compound, case, method, remark, E_seg vs. interstitial solute in bulk W (E_seg < 0: segregation favored) [eV]
N at the Σ19 (116)[1-10] STGB in bcc W, "most stable interstitial site, one solute atom per 0.62 nm²", r2SCAN meta-GGA, this method missed its lab check, -2.78